## Sc2 Si1 Te1 [No. 166], temperature: 300, mass of: Te, mass: 28.1
Boltzmann equation in r²SCAN+rVV10, with Te's mass set to 28.1 results
mean relative phonon linewidth at 300 K (BTE, r2SCAN, one element's mass changed): 0.53 %
relative coherence contribution to the lattice thermal conductivity at 300 K (BTE, r2SCAN, one element's mass changed): 0.53 %
four-phonon contribution to the total scattering rate of heat-carrying phonons at 300 K with one element's mass modified (BTE, r2SCAN): 9.4 %
κ-weighted median phonon MFP at 300 K with mass substitution on one element (Boltzmann transport, r2SCAN meta-GGA): 32.5 nm

## As2Te2Se [R-3m], temperature: 300, mass of: As, mass: 121.8
Boltzmann equation in r²SCAN+rVV10, with As's mass set to 121.8 results
mean relative phonon linewidth at 300 K (BTE, r2SCAN, one element's mass changed): 12.67 %

## Ca3 Na1 O6 Ru1 [No. 167], temperature: 300, mass of: Na, mass: 200.0
Boltzmann equation in r²SCAN, with Na's mass set to 200 results
mean relative phonon linewidth at 300 K (BTE, r2SCAN, one element's mass changed): 2.20 %
relative coherence contribution to the lattice thermal conductivity at 300 K (BTE, r2SCAN, one element's mass changed): 14.00 %
four-phonon contribution to the total scattering rate of heat-carrying phonons at 300 K with one element's mass modified (BTE, r2SCAN): 6.0 %
κ-weighted median phonon MFP at 300 K with mass substitution on one element (Boltzmann transport, r2SCAN meta-GGA): 18.3 nm

## CsCu3TiSe4 [P21/m], temperature: 300, mass of: Cs, mass: 1.0
Boltzmann equation in r²SCAN, with Cs's mass set to 1 results
mean relative phonon linewidth at 300 K (BTE, r2SCAN, one element's mass changed): 10 %

## Hf2GaC [P63/mmc], temperature: 300, mass of: Ga, mass: 7.0
Boltzmann equation in r²SCAN+rVV10, with Ga's mass set to 7 results
mean relative phonon linewidth at 300 K (BTE, r2SCAN, one element's mass changed): 0.53 %
relative coherence contribution to the lattice thermal conductivity at 300 K (BTE, r2SCAN, one element's mass changed): 0.17 %
four-phonon contribution to the total scattering rate of heat-carrying phonons at 300 K with one element's mass modified (BTE, r2SCAN): 12.1 %
κ-weighted median phonon MFP at 300 K with mass substitution on one element (Boltzmann transport, r2SCAN meta-GGA): 146.6 nm

## Au1 Te4 Y5 [No. 87], temperature: 300, mass of: Au, mass: 127.6
Boltzmann equation in r²SCAN+rVV10, with Au's mass set to 127.6 results
mean relative phonon linewidth at 300 K (BTE, r2SCAN, one element's mass changed): 0.83 %
relative coherence contribution to the lattice thermal conductivity at 300 K (BTE, r2SCAN, one element's mass changed): 2.25 %
four-phonon contribution to the total scattering rate of heat-carrying phonons at 300 K with one element's mass modified (BTE, r2SCAN): 11.2 %
κ-weighted median phonon MFP at 300 K with mass substitution on one element (Boltzmann transport, r2SCAN meta-GGA): 29.1 nm

## Ca2 Ga2 O5 [No. 61], temperature: 300, mass of: Ca, mass: 87.6
Boltzmann equation in r²SCAN, with Ca's mass set to 87.6 results
mean relative phonon linewidth at 300 K (BTE, r2SCAN, one element's mass changed): 3.22 %
relative coherence contribution to the lattice thermal conductivity at 300 K (BTE, r2SCAN, one element's mass changed): 27.84 %
four-phonon contribution to the total scattering rate of heat-carrying phonons at 300 K with one element's mass modified (BTE, r2SCAN): 11.9 %
κ-weighted median phonon MFP at 300 K with mass substitution on one element (Boltzmann transport, r2SCAN meta-GGA): 34.5 nm

## S2 Te4 Zr3 [No. 12], temperature: 300, mass of: S, mass: 127.6
Boltzmann equation in r²SCAN+rVV10, with S's mass set to 127.6 results
mean relative phonon linewidth at 300 K (BTE, r2SCAN, one element's mass changed): 1.60 %
relative coherence contribution to the lattice thermal conductivity at 300 K (BTE, r2SCAN, one element's mass changed): 3.00 %
four-phonon contribution to the total scattering rate of heat-carrying phonons at 300 K with one element's mass modified (BTE, r2SCAN): 6.0 %
κ-weighted median phonon MFP at 300 K with mass substitution on one element (Boltzmann transport, r2SCAN meta-GGA): 41.3 nm

## Si1 Te1 Y2 [No. 166], temperature: 300, mass of: Si, mass: 69.7
Boltzmann equation in r²SCAN, with Si's mass set to 69.7 results
mean relative phonon linewidth at 300 K (BTE, r2SCAN, one element's mass changed): 0.47 %
relative coherence contribution to the lattice thermal conductivity at 300 K (BTE, r2SCAN, one element's mass changed): 0.61 %
four-phonon contribution to the total scattering rate of heat-carrying phonons at 300 K with one element's mass modified (BTE, r2SCAN): 11.9 %
κ-weighted median phonon MFP at 300 K with mass substitution on one element (Boltzmann transport, r2SCAN meta-GGA): 34.0 nm

## famatinite-type Cu3SbSe4, temperature: 300, mass of: Se, mass: 127.6
Boltzmann equation in r²SCAN+rVV10, with Se's mass set to 127.6 results
mean relative phonon linewidth at 300 K (BTE, r2SCAN, one element's mass changed): 2.11 %
relative coherence contribution to the lattice thermal conductivity at 300 K (BTE, r2SCAN, one element's mass changed): 2.41 %
four-phonon contribution to the total scattering rate of heat-carrying phonons at 300 K with one element's mass modified (BTE, r2SCAN): 20.1 %
κ-weighted median phonon MFP at 300 K with mass substitution on one element (Boltzmann transport, r2SCAN meta-GGA): 62.5 nm

## Pt1 Se2 [No. 164], temperature: 300, mass of: Pt, mass: 106.4
Boltzmann equation in r²SCAN+rVV10, with Pt's mass set to 106.4 results
remark: relaxed again to a c axis 10% shorter than its try's
mean relative phonon linewidth at 300 K (BTE, r2SCAN, one element's mass changed): 0.32 %
relative coherence contribution to the lattice thermal conductivity at 300 K (BTE, r2SCAN, one element's mass changed): 0.18 %
four-phonon contribution to the total scattering rate of heat-carrying phonons at 300 K with one element's mass modified (BTE, r2SCAN): 4.3 %
κ-weighted median phonon MFP at 300 K with mass substitution on one element (Boltzmann transport, r2SCAN meta-GGA): 81.4 nm

## Cd4 Mn1 Te5 [No. 82], temperature: 300, grain: 50, mass of: Mn, mass: 112.4
Boltzmann equation in r²SCAN, with Mn's mass set to 112.4 results
mean relative phonon linewidth at 300 K (BTE, r2SCAN, one element's mass changed): 2.33 %
relative coherence contribution to the lattice thermal conductivity at 300 K (BTE, r2SCAN, one element's mass changed): 2.62 %
four-phonon contribution to the total scattering rate of heat-carrying phonons at 300 K with one element's mass modified (BTE, r2SCAN): 27.5 %
κ-weighted median phonon MFP at 300 K with mass substitution on one element (Boltzmann transport, r2SCAN meta-GGA): 206.0 nm

## inverse trirutile Cr2WO6 [P42/mnm], temperature: 300, mass of: W, mass: 127.6
Boltzmann equation in r²SCAN, with W's mass set to 127.6 results
mean relative phonon linewidth at 300 K (BTE, r2SCAN, one element's mass changed): 0.90 %
relative coherence contribution to the lattice thermal conductivity at 300 K (BTE, r2SCAN, one element's mass changed): 2.00 %
four-phonon contribution to the total scattering rate of heat-carrying phonons at 300 K with one element's mass modified (BTE, r2SCAN): 3.0 %
κ-weighted median phonon MFP at 300 K with mass substitution on one element (Boltzmann transport, r2SCAN meta-GGA): 89.3 nm

## chalcopyrite AuInTe2, temperature: 300, grain: 20, mass of: Au, mass: 107.9
Boltzmann equation in r²SCAN, with Au's mass set to 107.9 results
mean relative phonon linewidth at 300 K (BTE, r2SCAN, one element's mass changed): 12.43 %

## Eu1 Li2 Se4 Si1 [No. 121], temperature: 300, mass of: Se, mass: 127.6
Boltzmann equation in r²SCAN, with Se's mass set to 127.6 results
mean relative phonon linewidth at 300 K (BTE, r2SCAN, one element's mass changed): 2.03 %
relative coherence contribution to the lattice thermal conductivity at 300 K (BTE, r2SCAN, one element's mass changed): 4.18 %
four-phonon contribution to the total scattering rate of heat-carrying phonons at 300 K with one element's mass modified (BTE, r2SCAN): 12.4 %
κ-weighted median phonon MFP at 300 K with mass substitution on one element (Boltzmann transport, r2SCAN meta-GGA): 18.4 nm

## Al4 Ca2 O18 Si5 [No. 66], temperature: 300, mass of: Ca, mass: 24.3
Boltzmann equation in r²SCAN, with Ca's mass set to 24.3 results
mean relative phonon linewidth at 300 K (BTE, r2SCAN, one element's mass changed): 1.24 %
relative coherence contribution to the lattice thermal conductivity at 300 K (BTE, r2SCAN, one element's mass changed): 11.57 %
four-phonon contribution to the total scattering rate of heat-carrying phonons at 300 K with one element's mass modified (BTE, r2SCAN): 11.6 %
κ-weighted median phonon MFP at 300 K with mass substitution on one element (Boltzmann transport, r2SCAN meta-GGA): 72.7 nm